Simulation summary

orthorhombic Hf0.5Zr0.5O2 capacitor with W(001) electrodes, Hf atom (bonded to 5 O at 2.05 to 2.27 Å and 1 H at 2.22 Å; bonded to the added H; 2.0 Å into the orthorhombic Hf0.5Zr0.5O2 from the electrode's outer plane that the polarization points towards) at interstitial H (1.4 Å outside the electrode's outer plane that the polarization points towards) in a stack
functional: r²SCAN
remark: one small model of the interface
Bader partial charge q of hafnium (ground state): 2.30 e
increase in electron population on the core-hole atom from states within about 1 eV of the Fermi energy: 0.57

α-cristobalite SiO2(101) with 4.9 single silanols per nm², reaction OH* + phenol → OPh* + H2O (surface group's replacement), 1.63 nm² cell
functional: HSE06-D3(BJ)//r²SCAN+rVV10 with a ωB97M-V cluster correction
remark: not checked against measurements
energy barrier relative to the adsorbed reactants: 1.64 eV
ΔE_TS (vs. separated reactants): 0.64 eV
E_a,rev (from adsorbed products): 1.17 eV

Ru(0001) (clean surface), C atom (bonded to 3 H and C; one of 3 alike) of intact adsorbed tBuOH, adsorbed at a surface density of 0.99 × 10¹⁴ per cm²
functional: r²SCAN ΔSCF on r²SCAN+rVV10 geometries
remark: not checked against measurements
core-level C 1s binding-energy shift (relative to C bonded to 3 H and C in gaseous tBuOH, after adding the adsorbate-free surface's work function): -0.82 eV
initial-state part of the C 1s shift (relative to C bonded to 3 H and C in gaseous tBuOH, after adding the adsorbate-free surface's work function): 1.51 eV
final-state (screening) part of the C 1s shift (relative to C bonded to 3 H and C in gaseous tBuOH, after adding the adsorbate-free surface's work function): -2.33 eV

monoclinic HfO2(010) film contacted on both sides by Pt(111), Hf atom (bonded to 5 O at 1.99 to 2.22 Å, 1 H at 2.31 Å and 1 Pt at 3.00 Å; bonded to the added H; 3.0 Å into the monoclinic HfO2(010) from the electrode's outer plane) at H on O's site (1.7 Å into the monoclinic HfO2(010) from the electrode's outer plane) in a stack
functional: r²SCAN ΔSCF
remark: atoms' shifts narrowly missed their lab check; one small model of the interface; the frozen core made Hf's shifts 21% too large in test molecules
defect-induced shift in the Hf 4f binding energy of the same atom: 0.20 eV

Al3Ru2 in No. 139, sulfur trapped by the aluminum vacancy, energetically most favorable Al site
functional: r²SCAN
remark: not checked against measurements
log₁₀(N_vac/N_host) for a trapped S fraction of 0.5 at T = 100 °C: -64.3
log₁₀(N_vac/N_host) for a trapped S fraction of 0.5 at T = 400 °C: -36.0
log₁₀(N_vac/N_host) for a trapped S fraction of 0.5 at T = 800 °C: -22.8

outward diffusion of N at the Al-terminated Al3Ta(110) surface, the most weakly bound atom of an adsorbed layer of 4.3 N atoms/nm² (3 per cell), with the others left on the surface, from its most stable site 2.15 to 5 Å deep to that up to 2.15 Å deep
functional: BEEF-vdW + harmonic transition-state theory on rescaled rev-vdW-DF2 geometries and vibrations
remark: not checked against measurements
log₁₀ k (T = 200 °C, k in s⁻¹): 6.4
log₁₀ k (T = 300 °C, k in s⁻¹): 7.5
log₁₀ k (T = 400 °C, k in s⁻¹): 8.3

4H-carborundum, Si_{C}-N_{C}, 4H polytype, charge 0, spin 1/2, on the hexagonal site of C and the quasi-cubic site of C, about Cs symmetry, nucleus: C with 4 Si at 1.88 to 1.89 Å, 5.26 Å from the atom with the most spin
functional: HSE06
remark: this charge is never the stable one
¹³C isotropic hyperfine parameter a_iso: 18.4 MHz
b(¹³C) (where A∥ = a + 2b): 0.16 MHz
integrated spin magnetization in the atom's Voronoi volume: 0.004 electrons
s-orbital spin population in the atom's PAW sphere: 0.002 electrons

alpha-Al2O3 in R-3c, Ca on Al's site next to F on O's site, charge -1, spin 1/2, about C1 symmetry, nucleus: O with 4 Al at 1.86 to 2.02 Å, 2.02 Å from the atom with the most spin
functional: HSE06
remark: this charge is never the stable one
isotropic ¹⁷O HFCC: -61.1 MHz
¹⁷O anisotropic HFCC A_aniso (A∥ = A_iso + 2A_aniso): -4.84 MHz
C_Q(¹⁷O): 2.37 MHz
η: 0.45
integrated spin magnetization in the atom's Voronoi volume: 0.037 electrons
s-orbital spin population in the atom's PAW sphere: 0.006 electrons

F/AlN(0001) at θ = 0.75 F per surface Al, C atom (bonded to 3 H and Al) of intact adsorbed AlMe2Cl, adsorbed at a surface density of 1.00 × 10¹⁴ per cm²
functional: PBEsol ΔSCF on r²SCAN+rVV10 geometries
remark: not checked against measurements; the slab has an unscreened polarization field; at best metastable, as a reacted form is lower; a bond of the surface opens
C 1s core-level shift with respect to C bound to 3 H and Al in gaseous dimethylaluminum chloride: -0.31 eV

Si dangling bond (backed by three Si) with added OH near the interface of SiO2 on Si0.75Ge0.25(001) strained to Si, depth in Si0.75Ge0.25 = 0.8 Å, relative to interface 2
functional: HSE06
remark: one site in one model; shallow levels aren't counted; a lower structure may be missing; its depth differs with its charge
sole stable charge state within the Si0.75Ge0.25 band gap: 0.00 e

HfO2 (hafnium(IV) oxide) in No. 29, Sr_{Hf}-F_{O}, q = 0, S = 1/2, 3-fold coordinated O site with a mean Hf–O distance of 2.10 Å, approximate C1 symmetry
functional: DD-PBE0 on HSE06 geometries
remark: this charge is never the stable one; the electron may be partly the host's own
total spin population on the F atoms: 0.00 electrons
total spin population on the Hf atoms: -0.02 electrons
total spin population on the O atoms: 1.00 electrons
total spin population on the Sr atoms: 0.02 electrons

Mg-doped Si (Fd-3m, 7.7×10²⁰ cm⁻³, 1.56 at.% substitutional Mg), non-SOC calculation, ordered array of neutral impurities, host at its undoped r2SCAN lattice constants
functional: r²SCAN
remark: not checked against measurements; its carriers are neither clearly free nor bound; the valence band edge is ill-defined
doping-induced energy shift of the lowest VBM sublevel, minority spin: -0.367 eV
spectral weight of the lowest-lying minority-spin level derived from the valence-band edge: 47 %
dopant-induced shift ΔE of the second-lowest sublevel of the minority-spin valence-band edge: 0.502 eV
spectral weight of the second-lowest minority-spin level derived from the valence-band edge: 51 %

amorphous In-Ga-Zn-O (In:Ga:Zn = 1:4:1), O atom (neighbours Ga at 1.79 Å (which has 4 O), Ga at 1.88 Å (5 O), Ga at 2.21 Å (5 O); 3.57 Å from the defect) at an O vacancy (charge +2; the missing O was bonded to 1 In, 2 Ga and 1 Zn; nearest metals In at 2.4 Å, Ga at 2.5 Å, Zn at 2.7 Å, Ga at 2.8 Å and Zn at 3.2 Å)
functional: r²SCAN
remark: such values missed their lab check; a learned potential made the glass; includes a lasting rearrangement of the glass
¹⁷O NMR quadrupolar coupling parameter C_Q: -3.50 MHz
quadrupole asymmetry parameter η: 0.78

monoclinic gallium sesquioxide, Ca_{Ga}-Al_{Ga}, charge +1, spin 1, on the Ga site with 6 O at a mean 2.00 Å and the Ga site with 6 O at a mean 2.00 Å, about C1 symmetry, nucleus: Ga with 6 O at 1.93 to 2.07 Å, 2.07 Å from the atom with the most spin
functional: r²SCAN on HSE06 geometries
⁶⁹Ga quadrupolar coupling constant C_Q: 13.1 MHz
integrated spin magnetization in the atom's Voronoi volume: -0.006 electrons

Zr(cyclo[CCHCHCHCH])CpCl2 adsorbed on Al-terminated D023-ZrAl3(110)
functional: rev-vdW-DF2
q_ads (Bader): -1.67 e
ΔΦ_ads at an area of 2.45 nm² per adsorbate: -0.15 eV
highest harmonic vibrational frequency of the adsorbate: 3179 cm⁻¹

AlGa3P4 in No. 215, Ta_{i} center, ordered alloy
functional: DD-RSH-CAM
remark: a lower state may be missing; spin-orbit coupling matters here, and is left out; less sure for a partly filled d or f shell; a charge may not be stable; this method missed its lab check
(4+/2+) defect level above the top of the valence band: 0.01 eV
(4+/2+) defect level below the bottom of the conduction band: 2.36 eV

amorphous In-Ga-Zn-O (In:Ga:Zn = 4:2:3), O atom (bonded to 1 In, 1 Ga and 1 Zn; to 1 In, 2 Ga and 1 Zn without the defect; 2.73 Å from the defect) at an O vacancy holding two H (charge 0; as two H on metals; the missing O was bonded to 1 In, 1 Ga and 2 Zn; nearest metals Ga at 1.6 Å, Zn at 1.9 Å, In at 2.5 Å, Zn at 2.7 Å and Zn at 3.4 Å)
functional: LAK on r²SCAN geometries
remark: such values missed their lab check; a learned potential made the glass
¹⁷O NMR quadrupolar coupling parameter C_Q: 4.08 MHz

B1 magnesium monoxide, N_{O}-N_{O}, charge +3, C2v symmetry, local vibrational mode: the 2nd highest of 2, an asymmetric Mg-N-Mg stretch
functional: PBEsol at r²SCAN's lattice
remark: its lab check passed, but had no case like this
harmonic wavenumber ν̃: 767 cm⁻¹

Si0.5Ge0.5(100) with Si–OH and Ge–H on each Si–Ge dimer, placed on alternate sides of the dimer row, reaction O-H* + AlMe3 → O-AlMe2* + CH4 (first ligand exchange), A = 1.22 nm² per surface cell
functional: HSE06-D3(BJ)//r²SCAN+rVV10
remark: r2SCAN+rVV10 missed its lab check on barriers; one random arrangement of the alloy
activation barrier relative to the adsorbed state: 0.63 eV
energy of the transition state above the separated reactants: -0.83 eV
activation energy of the reverse reaction starting from the adsorbed products: 1.49 eV

ZrSiO4 in I41/amd, N on O's site next to a vacancy of O, charge +2, spin 1/2, about Cs symmetry, nucleus: Zr with 6 O at 2.05 to 2.33 Å and 1 N at 2.23 Å, 2.23 Å from the atom with the most spin
functional: PBEsol on HSE06 geometries
remark: the isotropic part lacks core polarization
⁹¹Zr dipolar hyperfine term T (A∥ = a_iso + 2T): 0.88 MHz

reaction Mo(CH2CHCH2)Cp(CO)2(g) + 14/3 O3(g) → Mo(s) + 6 CO2(g) + 4 CO(g) + 5 H2(g)
functional: rev-vdW-DF2
remark: this method missed its lab check, putting depositions too far uphill
ΔE_elec of reaction: -29.67 eV
thermodynamic driving force as ΔG of reaction at 200 °C, each gas at 1 bar: -36.52 eV
thermodynamic driving force as ΔG of reaction at 300 °C, each gas at 1 bar: -37.77 eV
thermodynamic driving force as ΔG of reaction at 400 °C, each gas at 1 bar: -39.01 eV

tetragonal germanium(IV) oxide, P_{O} center
functional: r²SCAN with HSE06 band edges
remark: a further charge may be stable; this method missed its lab check
most positive stable charge state: 7 e

polar orthorhombic Hf0.5Zr0.5O2(111) thin film (space group Pca2_1) with rhodium (111) top and bottom electrodes shorted together, 6 cation planes thick, ordered alloy, fcc Rh strained to fit the film, abrupt single-domain model, polarization counted from cubic fluorite, with 1 O removed for each outermost cation at its top interface, polarized toward the top interface
functional: PBEsol with a finer k-mesh on r²SCAN+rVV10 geometries
remark: the same calculation in HSE06 missed its lab check
n-type Schottky barrier with polarisation pointing away from the interface: 1.66 eV
Schottky barrier for electrons Φ_Bn (P toward the contact): 1.17 eV
p-type SBH (polarization away from the interface): 2.34 eV
hole barrier height for polarization directed toward the interface: 2.83 eV

amorphous oxide of Ga and Zn in the atomic ratio 1:2, Ga atom (bonded to 5 O; 3.55 Å from the defect) at an O vacancy (charge 0; the missing O was bonded to 4 Zn; nearest metals Zn at 1.5 Å, Zn at 1.6 Å, Zn at 1.9 Å, Zn at 2.2 Å and Zn at 3.1 Å)
functional: r²SCAN
remark: such values missed their lab check; a learned potential made the glass
⁷¹Ga quadrupolar coupling constant C_Q: 22.0 MHz
quadrupole asymmetry parameter η: 0.60